HSE06 gives NaRhZn2P in P4/nmm, No. 129 a calculated VBM–CBM gap of 0.0 eV.
HSE06 predicts that AgBiF4 in P-6, No. 174 has a calculated VBM–CBM gap of 4.8 eV.
HSE06 gives Rb2BeF4 in Fddd, No. 70 a calculated VBM–CBM gap of 8.4 eV.
r2SCAN predicts that CeRuTl in P4/nmm, No. 129 has a calculated VBM–CBM gap of 0.0 eV.
r2SCAN predicts that NaLiCr2S4 in Imma, No. 74 has a calculated VBM–CBM gap of 1.5 eV.
HSE06 gives Na3SmBr6 in R-3, No. 148 (remark: 4f levels left out) a calculated VBM–CBM gap of 5.6 eV.
PBE predicts that Ag2FeNbO6 in R3, No. 146 has a calculated VBM–CBM gap of 0.6 eV.
DD-r²SCANH with spin-orbit coupling predicts that K2NaInF6 in Fm-3m has a calculated VBM–CBM gap of 11.7 eV.